At the r²SCAN level, Pd3Ag8 [C2/m] shows a formation energy from the elements of -0.07 eV/atom.
At the r2SCAN+rVV10 level, SiOF2 [No. 4] shows a formation energy from the elements of -3.27 eV/atom.
According to r2SCAN+rVV10, CsCoUSe3 [P21/m] has a formation energy from the elements of -1.23 eV/atom.
According to r²SCAN, Y4As2PSe [No. 10] has a formation energy from the elements of -1.94 eV/atom.
According to r²SCAN, Pb2CaAs2O6 [No. 12] has a formation energy from the elements of -1.70 eV/atom.
At the r2SCAN+rVV10 level, KRbSbF5 [No. 63] shows a formation energy from the elements of -2.87 eV/atom.
At the r2SCAN+rVV10 level, Au2AgRbS2 [No. 12] shows a formation energy from the elements of -0.49 eV/atom.
At the r²SCAN level, Ni4MgCa5 [No. 12] shows a formation energy from the elements of -0.04 eV/atom.
At the r²SCAN level, RuMn5Ta6 [No. 71] shows a formation energy from the elements of -0.18 eV/atom.
At the r²SCAN level, TlEuS2O8 [No. 13] shows a formation energy from the elements of -1.92 eV/atom.
At the r²SCAN level, RuMoTi2 [No. 123] shows a formation energy from the elements of -0.42 eV/atom.
At the r²SCAN level, Zn2AuCaGe [No. 107] shows a formation energy from the elements of -0.51 eV/atom.
At the r2SCAN+U level, ZrNiPr2O6 [No. 14] shows a formation energy from the elements of -3.25 eV/atom.
According to r²SCAN, Pt2IrNb3 [No. 123] has a formation energy from the elements of -0.68 eV/atom.
According to r2SCAN+rVV10, GaInAg2Se4 [No. 82] has a formation energy from the elements of -0.51 eV/atom.
At the r²SCAN level, KMnIrP2 [I-4m2] shows a formation energy from the elements of -0.67 eV/atom.